First-principles data

formula  symmetry  system  method  remark  ionization energy [eV]  measured
BaN3Cl  #11  (010) face, 4.4 Å thick film  GGA-PBEsol  -  6.4  -
ordered GaP0.2Sb0.8  #44  (100) face, 4.2 Å thick film  GGA-PBEsol  -  5.0  -
barium indium phosphide (BaInP)  #62  (100) face, 3.8 Å thick film  GGA-PBEsol  -  3.2  -
Cs2NiPo2  Immm  (010) surface, 8.4 Å film  GGA-PBEsol  -  3.3  -
Cu2GeSSe2  #36  (100) face, 5.8 Å thick film  BLYP  -  4.8  -
ordered CdS0.6Se0.2Te0.2  #44  (100) face, 8.5 Å thick film  r2SCAN meta-GGA  -  5.6  -
ordered Na0.8Li0.2I  #71  (010) face, 12.7 Å thick film  GGA-PBEsol  -  5.9  -
double perovskite BiLuSr2O6  -  (010) face, 5.9 Å thick film  GGA-PBEsol  -  4.9  -
LiH2N  -  sheet  v2-sregTM  -  4.5  -
indium phosphide (InP)  #136  (001) face, 6.2 Å thick film  r2SCAN meta-GGA  -  5.3  InP (F-43m): ionisation energy = 5.7 eV (sum of gap and electron affinity)
Bi2Te2Se  P21/m  (010) surface, 6.5 Å film  HSE06 hybrid DFT  doubtful: the cell's symmetry or starting geometry may have kept it from a lower structure  5.4  -
ordered Cs0.5Li0.5CuBr2  #23  (100) face, 9.8 Å thick film  r2SCAN meta-GGA  -  5.4  -
AgSbS2  #99  (100) face, 11.0 Å thick film  MS2  -  4.9  -
lead bismuth sulfide (Pb2Bi2S5)  #164  two-dimensional (2D) nanosheet, 2 monolayers  HSE12  -  6.6  -
Sn2HfSiO8  #71  (010) face, 9.8 Å thick film  GGA-PBEsol  -  6.6  -
SnBiSbTe4  P2/m  sheet, 1 layer  SG4  -  4.8  -